Ni$_3$Fe (P4/mmm, No. 123), on the lattice of FePt3 | DFT-r2SCAN (remark: doubtful) | magnetic moment per atom: 0.2 Bohr magnetons per atom; vs measured: unstrained Fe0.25Ni0.75 (Pm-3m): saturation moment per atom = 1.22 μB (single crystal, 300 K, atomically ordered, volume magnetization)
B2 RhMn | DFT-r2SCAN | magnetic moment per atom: 2.1 Bohr magnetons per atom
MnFrCl$_3$ (P6$_3$/mmc, No. 194) | MGGAC (remark: not the ground state) | magnetic moment per atom: 1.0 Bohr magnetons per atom
PtCo$_2$Ti (P4/mmm, No. 123), -2.25% biaxial strain in the (001) plane, other dimensions held | mBEEF (remark: doubtful) | magnetic moment per atom: 0.5 Bohr magnetons per atom